DFT results

Calculations on Ba3Mg3Au6ZnCd2 in C2, No. 5 with SevenNet-l3i5 (machine-learned potential) yield a bulk modulus of 43 GPa.
Calculations on substitutional silicon on the aluminum site (site 4 of 4) in ordered Ga0.125Al0.875As in Amm2, No. 38 (1 in 21) with HSE yield a calculated widest gap near the Fermi level of 1.990 eV and a calculated gap between filled and empty levels of 0.000 eV.